Computed values

W segregated at the Σ9 (221)[1-10] symmetric tilt grain boundary in bcc Mo, solute at the Mo site with the most free volume, 1 atom per 0.89 nm²
functional: r²SCAN
remark: this method missed its lab check
segregation energy from a substitutional site in bulk Mo (negative if bound): 0.14 eV